Calculations on an isolated pair of neutral Cs and Ir atoms (lowest electronic state found, head-on collision, by centre-of-mass energy) with scalar-relativistic MP2 (remark: not checked against measurements; lacks spin-orbit coupling, which matters here) yield a distance of closest approach (at 1 eV) of 1.923 Å, a distance of closest approach (at 3 eV) of 1.853 Å, a distance of closest approach (at 10 eV) of 1.706 Å, a distance of closest approach (at 30 eV) of 1.515 Å and a distance of closest approach (at 100 eV) of 1.264 Å. With scalar-relativistic LDA, we obtain for an isolated neutral Cr–Ge atom pair (head-on approach along the lowest potential curve found, at the stated c.m. energy) (remark: not checked against measurements) a distance of closest approach (at 1 eV) of 1.710 Å, a distance of closest approach (at 3 eV) of 1.623 Å, a distance of closest approach (at 10 eV) of 1.452 Å, a distance of closest approach (at 30 eV) of 1.246 Å, a distance of closest approach (at 100 eV) of 0.993 Å and a distance of closest approach (at 300 eV) of 0.760 Å. Calculations on an isolated neutral Si–Rh atom pair (head-on approach along the lowest potential curve found, at the stated c.m. energy) with scalar-relativistic Hartree-Fock (remark: not checked against measurements) yield a distance of closest approach (at 1 eV) of 1.823 Å, a distance of closest approach (at 3 eV) of 1.680 Å, a distance of closest approach (at 10 eV) of 1.463 Å, a distance of closest approach (at 30 eV) of 1.248 Å, a distance of closest approach (at 100 eV) of 1.002 Å and a distance of closest approach (at 300 eV) of 0.767 Å. With scalar-relativistic ωB97M-V, we obtain for an isolated neutral Cu–Rh atom pair (head-on approach along the lowest potential curve found, at the stated c.m. energy) (remark: not checked against measurements) a distance of closest approach (at 1000 eV) of 0.608 Å and a distance of closest approach (at 3000 eV) of 0.4368 Å.